We ran rev-vdW-DF2 on atomic P at the stepped Ru(10-15) surface (P coverage 1.0 atoms/nm², lowest-energy site) and found that its P z-coordinate relative to the top atoms of the clean slab (positive towards vacuum) is 0.35 Å, its minimum P–Ru interatomic distance is 2.36 Å and its P Bader charge is -0.24 e. When atomic phosphorus incorporated interstitially just below the (111)-oriented Pt surface (energetically most favourable site 2.15–4.3 Å into the slab, at 2.1 P atoms per square nanometre) is calculated with rev-vdW-DF2 (remark: a whole plane shifted sideways, so it may depend on the slab's size), the P z-coordinate relative to the top atoms of the clean slab (positive towards vacuum) is -2.78 Å, the minimum P–Pt interatomic distance is 2.18 Å and the P Bader charge is 0.67 e. When subsurface interstitial P under the Si-terminated PtSi(011) surface (axes b < a < c, 1.3 P atoms/nm², most stable site 2.37 to 4.73 Å deep) is calculated with rev-vdW-DF2 (remark: metastable, as a structure with a displaced host atom lies lower), the P z-coordinate relative to the top atoms of the clean slab (positive towards vacuum) is -5.43 Å, the minimum P–Si interatomic distance is 2.19 Å, the minimum P–Pt interatomic distance is 2.31 Å and the P Bader charge is -0.74 e. When Co/Si-terminated CoSi2(110) with P at the transition state for inward diffusion (θ_P = 1.2 atoms/nm², between the lowest surface minimum and the lowest subsurface minimum at depth ≤ 2.15 Å) is calculated with rev-vdW-DF2 (remark: the saddle leads to a state with a displaced host atom), the P z-coordinate relative to the top atoms of the clean slab (positive towards vacuum) is -2.01 Å, the minimum P–Co interatomic distance is 2.19 Å, the minimum P–Si interatomic distance is 2.32 Å and the P Bader charge is -0.71 e.